optB88-vdW//rev-vdW-DF2 predicts that SiH₄ on the (110) surface of molybdenum precovered with 5.3 chlorine atoms per nm² (slab area 1.12 × 10⁻¹⁴ cm² per cell) (remark: the same calculation in rev-vdW-DF2 missed its lab check on clean surfaces; the layer rearranges into a higher form than its reference, and a lower one may exist; it may split as it lands; an adsorbed state may be short-lived) has a weakening of adsorption relative to the clean surface (positive if weaker) of 0.83 eV.

optB88-vdW//rev-vdW-DF2 predicts that Ru(CH2C(CH)CH2)(CO)3 adsorbed on Ru(0001) precovered with 12.6 O per nm² (slab area 1.59 × 10⁻¹⁴ cm² per cell) (remark: the same calculation in rev-vdW-DF2 missed its lab check on clean surfaces; a ligand is bound by another atom than usual) has a weakening of adsorption relative to the clean surface (positive if weaker) of 3.95 eV.

RPBE//rev-vdW-DF2 gives atomic H adsorbed on Al/Ni-terminated NiAl(110) precovered with 2.4 (Cp) per nm² (slab area 1.64 × 10⁻¹⁴ cm² per cell) (remark: the same calculation in rev-vdW-DF2 missed its lab check on clean surfaces; the search may have missed a lower arrangement of the layer; the clean surface's cell may differ in width) a weakening of adsorption relative to the clean surface (positive if weaker) of 0.03 eV.

r2SCAN+rVV10//rev-vdW-DF2 gives the hydrogen adatom on the (111) face of rhodium with a pre-existing adlayer of 1.9 2,4-pentanedionate ligands per nm² (1.57 nm² cell, acac: acetylacetonate) (remark: the same calculation in rev-vdW-DF2 missed its lab check on clean surfaces; the slab's lower magnetic state isn't used; the clean surface's cell may differ in width) a weakening of adsorption relative to the clean surface (positive if weaker) of 0.12 eV.

r2SCAN+rVV10//rev-vdW-DF2 predicts that IrF₆ on the (111) surface of iridium precovered with 11.6 aluminum atoms per nm² (slab area 1.03 × 10⁻¹⁴ cm² per cell) (remark: the same calculation in rev-vdW-DF2 missed its lab check on clean surfaces; the surface itself rearranges; an adsorbed state may be short-lived; it may split as it lands; the search may have missed a lower arrangement of the layer; it binds differently on the clean surface) has a weakening of adsorption relative to the clean surface (positive if weaker) of -4.56 eV.

optB88-vdW//rev-vdW-DF2 gives SiH2Cl adsorbed on Si-terminated CoSi2(111) precovered with 4.0 (Cp) per nm² (1.49 nm² cell) (remark: the same calculation in rev-vdW-DF2 missed its lab check on clean surfaces; the surface itself rearranges; the clean surface's cell may differ in width) a weakening of adsorption relative to the clean surface (positive if weaker) of 0.33 eV.

r2SCAN+rVV10//rev-vdW-DF2 gives Si₃H₈ on Ni/Si-terminated NiSi(111) with preadsorbed Cp (1.9 nm⁻²) (slab area 1.54 × 10⁻¹⁴ cm² per cell) (remark: the same calculation in rev-vdW-DF2 missed its lab check on clean surfaces; an adsorbed state may be short-lived; the clean surface's cell may differ in width) a weakening of adsorption relative to the clean surface (positive if weaker) of 0.05 eV.

optB88-vdW//rev-vdW-DF2 gives Al(CH3)3 adsorbed on Al-terminated θ-CuAl2(001) precovered with 2.2 acac per nm² (1.83 nm² cell, acac: acetylacetonate) (remark: the same calculation in rev-vdW-DF2 missed its lab check on clean surfaces; the layer has a lower arrangement that the search missed; the clean surface's cell may differ in width; it binds differently on the clean surface) a weakening of adsorption relative to the clean surface (positive if weaker) of 0.40 eV.

r2SCAN+rVV10//rev-vdW-DF2 predicts that Ti(N(CH3)2)4 adsorbed on Si-terminated C54-TiSi2(111) precovered with 17.6 Ti per nm² (slab area 1.82 × 10⁻¹⁴ cm² per cell) (remark: the same calculation in rev-vdW-DF2 missed its lab check on clean surfaces; the program warned about an electronic state; it binds differently on the clean surface) has a weakening of adsorption relative to the clean surface (positive if weaker) of -1.56 eV.

RPBE//rev-vdW-DF2 gives Al(CH3)2Cl adsorbed on Al-terminated γ-TiAl(110) precovered with 8.8 Cl per nm² (slab area 1.37 × 10⁻¹⁴ cm² per cell) (remark: the same calculation in rev-vdW-DF2 missed its lab check on clean surfaces; the surface itself rearranges; the layer rearranges into a lower form than its reference; an adsorbed state may be short-lived; the search may have missed a lower arrangement of the layer; may include a further rebuilding of the surface; the layer is metastable; it binds differently on the clean surface) a weakening of adsorption relative to the clean surface (positive if weaker) of 0.71 eV.

optB88-vdW//rev-vdW-DF2 predicts that Co(tmeda)Cl2 adsorbed on Co/Si-terminated CoSi(100) precovered with 14.1 Si per nm² (1.56 nm² cell, tmeda: tetramethylethylenediamine) (remark: the same calculation in rev-vdW-DF2 missed its lab check on clean surfaces; the surface itself rearranges; an adsorbed state may be short-lived; it binds differently on the clean surface) has a weakening of adsorption relative to the clean surface (positive if weaker) of 1.38 eV.